Simulation summary

[rev-vdW-DF2] amorphous InGaZnO4 with 6.9 OH/nm², band of the Ga-O stretch of OH bonded to Ga (the higher in wavenumber of 2 such; one mode per cell) at the reacting site after the step O-ZrCl3* + H2O → O-ZrCl2(OH)* + HCl (earlier: ZrCl4 binds at O-H and loses Cl as HCl), 1.2 nm² supercell (remark: one small patch, and a learned potential made the glass; other bonds also changed, which the equation doesn't show; the product may have lower forms): mean length of the stretching bonds = 1.804 Å
[PBEsol] β-Si3N4(0001) (NH2: 6.0 nm⁻², NH: 6.0 nm⁻²), band of the N-H stretch of weakly hydrogen-bonded NH bonded to two Si (one mode per cell) at the reacting site after the step N-H* + SiHCl3 → N-SiHCl2* + HCl, 1.5 nm² supercell (remark: the product may have lower forms): mean length of the stretching bonds = 1.030 Å
[rev-vdW-DF2] OH-terminated monoclinic HfO2(001) (7.6 bridging OH nm⁻²), band of the antisymmetric Hf-O stretch of OH bonded to two Hf (3 modes per cell) at the reacting site after the step O-H* + HfCl4 → O-HfCl3* + HCl, 1.1 nm² supercell (remark: the product may have lower forms): mean length of the stretching bonds = 2.127 Å
[rev-vdW-DF2] Q³ α-cristobalite SiO2(101) surface (4.9 SiOH nm⁻²), band of the O-H stretch of weakly hydrogen-bonded OH bonded to Si (one mode per cell) at the reacting site before the step O-HfCl3* + iPrOH → O-HfCl2(OiPr)* + HCl (earlier: HfCl4 binds at O-H and loses Cl as HCl), 1.6 nm² supercell: mean length of the stretching bonds = 0.974 Å
[PBEsol] pristine Ru(0001) slab, band of the C-H stretch of CH3 bonded to N (the 3rd highest in wavenumber of 4 such; 3 modes per cell) at the reacting site after the step Ti(NMe2)4 → Ti(NMe2)3* + NMe2*, 1.0 nm² supercell (remark: the product may have lower forms): mean length of the stretching bonds = 1.123 Å
[rev-vdW-DF2] α-Al2O3(0001) (hydroxylated, bridging OH: 15.3 nm⁻²), band of the Al-O stretch of OH bonded to two Al (4 modes per cell) at the reacting site after the step O-H* + MoOCl4 → O-MoOCl3* + HCl, 1.4 nm² supercell (remark: the product may have lower forms): mean length of the stretching bonds = 1.809 Å
[PBEsol] Ge(100)-(2×1), with one OH and one H on each dimer, and every OH on the same side of the row, band of the C-C stretch of CH3 bonded to C (mixed with the N-C stretch of CH3 bonded to N; N-C stretch of CH2 bonded to C and N; the 2nd highest in wavenumber of 3 such; one mode per cell) at the reacting site after the step O-H* + Hf(NEtMe)4 → O-Hf(NEtMe)3* + HNEtMe, 1.3 nm² cell (remark: the product may have lower forms): mean length of the stretching bonds = 1.523 Å
[rev-vdW-DF2] 2×1-reconstructed (100) face of silicon with one hydrogen atom chemisorbed on every dimer atom, band of the Si-H stretch of SiH bonded to three Si (the lower in wavenumber of 2 such; one mode per cell) at the reacting site after the step Si-H* + Hf(NEt2)4 → Si-Hf(NEt2)3* + HNEt2, 1.2 nm² supercell (remark: the product may have lower forms): mean length of the stretching bonds = 1.509 Å